Calculated properties

Compound; Space group; Theory; Result
C10H22O4SeSn2; P-1; r2SCAN+rVV10; "⟨V_Bader⟩(Sn) 15.9 Å^3; ⟨V_Bader⟩(H) 6.8 Å^3; ⟨V_Bader⟩(C) 10.8 Å^3; ⟨V_Bader⟩(O) 16.0 Å^3; ⟨V_Bader⟩(Se) 28.6 Å^3"
AlCuPtZn; F-43m; r2SCAN; "⟨V_Bader⟩(Pt) 24.1 Å^3; ⟨V_Bader⟩(Cu) 13.2 Å^3; ⟨V_Bader⟩(Zn) 10.9 Å^3; ⟨V_Bader⟩(Al) 6.1 Å^3"
Ca2Ir2In; C2/c; r2SCAN; "⟨V_Bader⟩(Ca) 14.0 Å^3; ⟨V_Bader⟩(Ir) 30.1 Å^3; ⟨V_Bader⟩(In) 23.8 Å^3"
CaN2Ti; R-3m; r2SCAN; "⟨V_Bader⟩(Ca) 11.0 Å^3; ⟨V_Bader⟩(Ti) 7.7 Å^3; ⟨V_Bader⟩(N) 13.7 Å^3"
Cl8In3K3Mg; R-3m; r2SCAN+rVV10; "⟨V_Bader⟩(K) 21.0 Å^3; ⟨V_Bader⟩(Mg) 5.7 Å^3; ⟨V_Bader⟩(In) 31.6 Å^3; ⟨V_Bader⟩(Cl) 33.9 Å^3"
CrPdPt4; Pmmm; r2SCAN; "⟨V_Bader⟩(Cr) 9.8 Å^3; ⟨V_Bader⟩(Pd) 13.8 Å^3; ⟨V_Bader⟩(Pt) 16.5 Å^3"
O7RuTl3; Pbam; r2SCAN; "⟨V_Bader⟩(Tl) 16.1 Å^3; ⟨V_Bader⟩(Ru) 9.6 Å^3; ⟨V_Bader⟩(O) 12.4 Å^3"
BiF4; I41/amd; r2SCAN; "⟨V_Bader⟩(Bi) 13.2 Å^3; ⟨V_Bader⟩(F) 14.5 Å^3"
Y6Ge2SbS3; C2/m; r2SCAN; "⟨V_Bader⟩(Y) 16.0 Å^3; ⟨V_Bader⟩(Ge) 34.1 Å^3; ⟨V_Bader⟩(Sb) 38.2 Å^3; ⟨V_Bader⟩(S) 29.8 Å^3"
Au2CaZn; R-3m; r2SCAN; "⟨V_Bader⟩(Ca) 14.0 Å^3; ⟨V_Bader⟩(Au) 27.7 Å^3; ⟨V_Bader⟩(Zn) 15.4 Å^3"
BiCa6Ni2; Immm; r2SCAN; "⟨V_Bader⟩(Ca) 18.2 Å^3; ⟨V_Bader⟩(Ni) 35.5 Å^3; ⟨V_Bader⟩(Bi) 60.9 Å^3"
Cu2MgSe2; Pnnm; r2SCAN; "⟨V_Bader⟩(Cu) 14.3 Å^3; ⟨V_Bader⟩(Mg) 6.1 Å^3; ⟨V_Bader⟩(Se) 27.9 Å^3"